A (10-11) slab of hexagonal MnFe6Ge6 (space group P6/mmm) (film thickness 3.8 Å) was studied in PBEsol+DMFT, where its largest lasting moment of a d shell in the paramagnet equals 3.701 μB and its largest instantaneous moment of a d shell equals 3.819 μB. Zr substituting for Hf (site 4 of 4) in Hf4TiV2N7 (space group R3m) (25% Zr) was studied in PBEsol+DMFT (remark: not the ground state), where its largest lasting moment of a d shell in the paramagnet equals 1.905 μB and its largest instantaneous moment of a d shell equals 2.410 μB. tetragonal Cs2TlVSe4 (space group I-42m) was studied in PBEsol+DMFT, where its largest lasting moment of a d shell in the paramagnet equals 0.000 μB and its largest instantaneous moment of a d shell equals 1.735 μB. Within PBEsol+DMFT, a tin-on-iron substitution in L12 Fe3Ge (Sn doping level: 4.17%) is found to have a largest lasting moment of a d shell in the paramagnet of 1.892 μB and a largest instantaneous moment of a d shell of 2.350 μB. Within PBEsol+DMFT, orthorhombic Rb2CoS2 (space group Ibam) (remark: not the ground state) is found to have a largest lasting moment of a d shell in the paramagnet of 2.152 μB and a largest instantaneous moment of a d shell of 2.284 μB. Within PBEsol+DMFT, a copper-on-tin substitution in triclinic BaCrSn2F8 (space group P-1) (substitution level 1/6) is found to have a largest lasting moment of a d shell in the paramagnet of 3.906 μB and a largest instantaneous moment of a d shell of 3.941 μB. tetragonal MgTi2Ir2Co2Al (space group P-4m2) was studied in PBEsol+DMFT, where its largest lasting moment of a d shell in the paramagnet equals 0.467 μB and its largest instantaneous moment of a d shell equals 1.571 μB. rhombohedral WMoSe4 (space group R3m) was studied in PBEsol+DMFT, where its largest lasting moment of a d shell in the paramagnet equals 0.000 μB and its largest instantaneous moment of a d shell equals 1.756 μB. monoclinic TiTa5 (space group P2_1/m) was studied in PBEsol+DMFT, where its largest lasting moment of a d shell in the paramagnet equals 0.239 μB, its largest instantaneous moment of a d shell equals 1.612 μB and its mass enhancement of the quasiparticles equals 1.049. orthorhombic BaNiGe3 (space group Fmm2) was studied in PBEsol+DMFT, where its largest lasting moment of a d shell in the paramagnet equals 0.036 μB, its largest instantaneous moment of a d shell equals 0.976 μB and its mass enhancement of the quasiparticles equals 1.102. Within PBEsol+DMFT, a cobalt-on-aluminum substitution in cubic manganese aluminum (MnAl) (space group Pm-3m) (substitution level 1/16) is found to have a largest lasting moment of a d shell in the paramagnet of 2.676 μB and a largest instantaneous moment of a d shell of 3.045 μB. The (100) surface of Tl2MnSnTe4 (space group I-42m) (4.2 Å film) was studied in PBEsol+DMFT (remark: not the ground state), where its largest lasting moment of a d shell in the paramagnet equals 4.821 μB and its largest instantaneous moment of a d shell equals 4.840 μB. A copper-on-platinum substitution (next to 4 Pd and 8 Pt) in tetragonal MoPt6Pd (space group P4/mmm) (substitution level 1/24) was studied in PBEsol+DMFT, where its largest lasting moment of a d shell in the paramagnet equals 0.262 μB and its largest instantaneous moment of a d shell equals 1.811 μB. Within PBEsol+DMFT, a (100) slab of tetragonal Na3CrO4 (space group I-42m) (film thickness 12.5 Å) is found to have a largest lasting moment of a d shell in the paramagnet of 1.762 μB and a largest instantaneous moment of a d shell of 2.209 μB. Within PBEsol+DMFT, inverse Heusler Fe2CoGe is found to have a largest lasting moment of a d shell in the paramagnet of 2.488 μB and a largest instantaneous moment of a d shell of 2.705 μB. tetragonal ZrRhAl5 (space group P4/mmm) was studied in PBEsol+DMFT, where its largest lasting moment of a d shell in the paramagnet equals 0.031 μB and its largest instantaneous moment of a d shell equals 1.073 μB.